DFT results

DyNi2Ge2 in I4/mmm was studied in r2SCAN meta-GGA, where its unscreened plasma energy of free electrons equals 4.97 eV, its least unscreened plasma energy over polarisations equals 4.48 eV, its lowest plasmon equals 16.64 eV, its plasmonic quality −ε1/ε2 at 633 nm equals 0.03, its sunlight absorbed by an opaque piece equals 44 % and its daylight through a 10 nm film equals 40 %.
orthorhombic Ca1 La1 Pd10 in Pmmm, no. 47 was studied in r2SCAN meta-GGA, where its colour CIELAB (L*) equals 82, its colour CIELAB (a*) equals -1, its colour CIELAB (b*) equals 5 and its colour CIELAB (C*) equals 5.
Ag7CoF12 in P-1 was studied in r2SCAN+U, where its energy of formation equals -1.4 eV/atom.
tetragonal Al1 In2 Ti3 in P4/mmm, no. 123 was studied in r2SCAN meta-GGA, where its bulk modulus equals 108 GPa.